Calculated properties

SevenNet-0 (machine-learned potential) gives TlGaSTe (No. 69) a formation energy from the elements of 0.0 eV/atom.
HSE03 predicts that a freestanding sheet of HfTiS$_2$Se$_2$ (+0.8% biaxial strain in its plane) has a CBM depth below vacuum of 5.3 eV.
GFN1-xTB (tight binding) predicts that tin germanide (SnGe$_7$) (No. 25) has a volume per atom of 25 A^3/atom.
GGA-PBEsol gives Cd$_4$Pb$_2$SeS$_5$ (No. 156) (on the lattice of Cd4Hg2SeS5) a mean nearest-neighbour (NN) spacing of 2.528 Å and an average distance from the Pb site to its 4 nearest neighbors of 2.723 Å.